First-principles data

compound; system; method; remark; ionization energy from the bulk VBM averaged over both surfaces [eV]
free-standing HfO2 slab (parent phase: polar orthorhombic Pca21, orientation: (100), cation layers: 6); bulk P along [001], HF surface density of 1 per 25 Å² on each of the two faces; one-shot HSE06 on r2SCAN+rVV10 orbitals and geometries; "this method missed its lab check; sensitive to the arrangement of H; the k-mesh can miss a band edge"; 8.83